Calculated properties

When tellurium at the phosphorus position (next to 3 Nb and 3 Ta) in MoNbTaP3 (No. 156) (1 of 12 replaced) is calculated with DFT (r2SCAN) (remark: doubtful: two programs disagree under PBEsol), the substitution energy is 2.6 eV.

When TiPdAu2 (Pmmn) is calculated with EAM (force field) (remark: without LO-TO splitting), the highest optical phonon frequency at Γ is 210 cm⁻¹.

We ran hybrid DFT (HSE06) on a (110)-oriented surface of SnTiS4 (No. 74) (t_film = 5.0 Å) and found that its calculated smallest direct gap is 1.834 eV.

When nickel at the cobalt position (next to 9 Co and 3 Rh) in AgCo2Rh (No. 156) (1 of 18 replaced) is calculated with DFT (r2SCAN), the spin polarisation near the Fermi level is -47.19 %, the net spin magnetic moment per cell is 39.26 μ_B and the maximum spin magnetic moment on a single atom is 2.135 μ_B.

When a neutral rhodium-site vacancy in Pt3RhZr2Si4 (No. 115) (40-atom cell, chemical potentials of the pure elements) is calculated with r2SCAN+SOC (remark: doubtful: it includes the strain energy of another functional's geometry), the defect formation enthalpy ΔHf is 2.4 eV.

We ran mBEEF on In4N2PAs (No. 160) and found that its electronic density of states near the Fermi level (within about 0.4 eV) is 0.086 states/eV per atom.

We ran DFT (r2SCAN) on As substituting for S (next to 3 Ba and 3 Ca) in Ba2CaS3 (P-3m1) (1 in 12) and found that its net spin magnetic moment per cell is 0.998 μ_B and its maximum spin magnetic moment on a single atom is 0.335 μ_B.

We ran hybrid DFT (HSE06) on a neutral niobium-site vacancy (next to 4 As and 2 P) in ordered NbAs0.5P0.5 (No. 7) (32-atom cell, chemical potentials of the pure elements) (remark: doubtful: it includes the strain energy of another functional's geometry) and found that its defect formation enthalpy ΔHf is 4.5 eV.

We ran DFT-LDA on Ti8C4N3O (No. 166) and found that its electronic density of states near the Fermi level (within about 0.4 eV) is 0.343 states/eV per atom.

We ran DFT (r2SCAN) on Zn8AgSc3 (No. 156) (remark: doubtful) and found that its alloy formation enthalpy from the P63/mmc parent compounds ScZn2 and AgZn2 is -30.99 meV atom⁻¹.

We ran DFT (PBEsol) on a (001) film of Co5Ni2 (about 11 Å thick ({210} on the underlying cubic axes), with Ru for the outermost Co) and found that its mean NN distance is 2.420 Å, its geometric thickness (center to center of the outermost atoms) is 10.02 Å and its substituent–host nearest-neighbor distance in the film is 2.416 Å.

We ran DFT (PBEsol) on a neutral chlorine-site vacancy (site 2 of 3) in a sheet of Nb3TeCl7 (33-atom supercell) (remark: doubtful) and found that its CBM depth below vacuum is 4.6 eV.

When platinum at the copper position in Cu2Ca3 (No. 127) (1 of 12 replaced) is calculated with HSE12, the electronic density of states near the Fermi level (within about 0.4 eV) is 0.512 states/eV per atom.

When a (10-10)-oriented surface of AlHf2B6 (No. 191) (t_film = 18.5 Å) is calculated with DFT (r2SCAN), the work function is 4.3 eV.

We ran hybrid DFT (HSE06) on a neutral platinum antisite on the hafnium site in PdPtHfSc (No. 216) (32-atom supercell) and found that its electronic density of states near the Fermi level (within about 0.4 eV) is 0.462 states/eV per atom.

We ran GAM on the neutral hydrogen interstitial in ordered W0.25Mo0.75S1.5Se0.5 (No. 44) (24-atom cell, chemical potentials of the pure elements) (remark: doubtful: it includes the strain energy of another functional's geometry) and found that its defect formation enthalpy ΔHf is 1.5 eV.